Crystal  Space group  System  Theory  Theoretical band gap [eV]  experiment
B2 ZrOs  -  -  PW91  0.00  band gap = 0 eV (a metal, no gap)
PbZnSSe  P3m1, #156  at 6 GPa  GLLB-SC  1.34  -